First-principles data

- bare TiN(100), W atom (in C10H24N3W; bonded to 3 N, and to N of the surface) of the adsorbed product of the step W(NtBu)2(NMe2)2 → W(NtBu)2(NMe2)* + NMe2*, coverage 0.86 per nm²: r2SCAN ΔSCF on r2SCAN+rVV10 geometries (remark: not checked against measurements; the product may have lower forms; less sure for a transition metal in a compound) core-level W 4f7/2 binding-energy shift (relative to W bonded to 4 N in gaseous W(NtBu)2(NMe2)2, after adding the adsorbate-free surface's work function) -2.92 eV, initial-state part of the W 4f7/2 shift (relative to W bonded to 4 N in gaseous W(NtBu)2(NMe2)2, after adding the adsorbate-free surface's work function) -0.36 eV, final-state (screening) part of the W 4f7/2 shift (relative to W bonded to 4 N in gaseous W(NtBu)2(NMe2)2, after adding the adsorbate-free surface's work function) -2.56 eV